{"compound": "orthorhombic LiMg2InTe4", "space_group": "Pmn2_1, No. 31", "method": "r²SCAN+rVV10", "net magnetic moment [μB/atom]": 0.00}
{"compound": "monoclinic NaCa5Nb6O19", "space_group": "P2_1, No. 4", "method": "r²SCAN", "net magnetic moment [μB/atom]": 0.00}